Calculated properties

compound & symmetry & method & mean atomic volume [Å³/atom] \\
\hline
NbCo2Pt & I4/mmm & r2SCAN meta-GGA & 14 \\
NbRuS$_4$ & Imm2 & r²SCAN+rVV10 & 18 \\
SrTcO3 & C2/m & r2SCAN meta-GGA & 15 \\
BaGe(BO$_3$)$_2$ & R-3c & r²SCAN+rVV10 & 12 \\
Ti$_4$B$_2$N & R-3m & r2SCAN meta-GGA & 12 \\
La$_2$PNSe$_4$ & P2$_1$ & r²SCAN+rVV10 & 24 \\
Mg$_4$V$_3$O$_7$ & I4/mmm & r²SCAN+U & 10 \\
LiBe$_4$In$_4$Al$_5$Si$_6$N$_{20}$ & Pc & HSE06 hybrid DFT & 10 \\